Simulation summary

[PBEsol] InCdSbSe(11-20) (space group R3m), thickness t = 9.0 Å: surface formation energy = 0.3 J m⁻²
[PBEsol] LaCaN4 (space group C2), neutral H_{i} defect, supercell size: 24 atoms, reference: pure elements: formation enthalpy = 0.5 eV
[r2SCAN+rVV10] inverse spinel nickel gallate (space group Imma), F_{O} defect (next to 3 Ga and 1 Ni), substituted fraction x = 1/16 (remark: not the ground state): ΔE_sub = 1.4 eV
[PET-OMAD-S (machine-learned potential)] NbSiC2 (space group Pmn21), neutral V_{Nb} defect, supercell size: 32 atoms, reference: pure elements: formation enthalpy = 3.4 eV
[r2SCAN] Ni3Co(10-10) (space group R-3m), thickness t = 6.4 Å: workfunction = 4.6 eV
[r2SCAN] Ag2La2O5(100) (space group C2/m), thickness t = 18.4 Å (remark: doubtful): workfunction = 4.8 eV
[PBEsol] Al4P2AsSb (space group P3m1), (11-20) surface, 6.0 Å film: valence band maximum below the vacuum level = 5.2 eV
[r2SCAN+rVV10] HgCd3SeTe3 (space group P1), Bi_{Cd} defect (site 3 of 3), substituted fraction x = 1/12: calculated largest energy gap near the Fermi level = 0.554 eV, calculated HOMO-LUMO energy gap ΔEHL = 0.000 eV